Simulation summary

At the HSE06 with r2SCAN's spin-orbit shift level, 1L-CdCl2/1L-BiITe shows a theoretical Eg(bottom layer) of 1.17 eV and a theoretical Eg(top layer) of 5.39 eV. At the r2SCAN+rVV10 level, ThNi2(0001) [P6/mmm] deposited on W(111) [Im-3m], lattice match 3 shows a work per unit area to separate the interface into two free surfaces of 5.04 J/m2, a shortest interatomic distance across the interface of 2.39 Å and a contact potential of 0.558 eV.